Simulation summary

Compound, Space group, Case, Method, Softest optical mode frequency at q = 0 (negative if unstable) [1/cm]
Ga2AlAs3, Imm2, -2% biaxial strain in the (001) plane, GFN1-xTB (tight binding), 57.06